Computed values

Formula, Symmetry, Case, Functional, Remark, Result, experiment
HfTiC, Cmmm, "(010) surface, 15.3 Å film", r2SCAN, -, mean nearest-neighbor separation 2.170 Å; slab thickness between the outermost nuclei 14.36 Å; minimum interatomic distance 2.129 Å, -
GaAlNAs, #25, "substitutional Si impurity at the N site, 1 in 8", PBE, -, cell length a 3.648 Å; unit cell dimension b 3.716 Å; cell parameter along the c axis 5.093 Å; ⟨d⟩ from the doped site to its 4 NNs 2.493 Å; ΔV/V (per-atom volumes) 4.328 %, -
ordered GaSe0.5S0.5, #187, "neutral F interstitial, 32-atom cell", PBE+D3(BJ), doubtful, total magnetization of the cell 0.214 μ_B; maximum local spin moment 0.021 μ_B, -
titanium(IV) sulfide, #122, -, PET-MAD-S 1.6 (machine-learned potential), -, E_form -1.27 eV/atom, "TiS2 (hexagonal, P-3m1): formation enthalpy -407.1 kJ/mol (298 K)"
Mg4Zn3O7, #12, "(100) slab, 9.5 Å film", revPBE, doubtful: it includes the strain energy of another functional's geometry, surface formation energy 0.96 J/m², -
K3B2Ta2NbO12, #38, -, PBEsol, -, average volume per atom 13.1 Å³ per atom, -
AgMg3, #194, -, PBE, -, calculated VBM–CBM gap 0.00 eV, "AgMg3 (phase not stated): band gap 0 eV (metallic, no gap)"
BaSr2Ti3O9, #123, "neutral O vacancy (site 4 of 4), 30-atom cell", PBEsol, -, mean outward displacement of first-shell atoms from the defect site 0.092 Å; largest host-atom relaxation distance 0.167 Å, -